Computed values

Sb16Te5Se (space group P2/m) by rev-vdW-DF2 -> mixing enthalpy with respect to R3̄m Sb₈Te₃ and R3̄m Sb₈Se₃ -0.512 meV per atom